formula; case; method; remark; energy relative to AbBcA BaAcB stacking [meV per unit cell]; interlayer separation measured between the facing planes of atoms [angstrom]; dipole potential step (upper vacuum relative to lower vacuum) [mV]
bilayer of α-In2Se3 (fourfold side down) in AbBcA AcCbA stacking; stacking sequence read from the bottom up, capital letters denote anions; r2SCAN+rVV10; "not checked against measurements; rough, as the gap is nearly or fully closed; a layer's own planes slip at some shifts, so it may keep its form only by symmetry"; 95.00; 3.893; -2480.4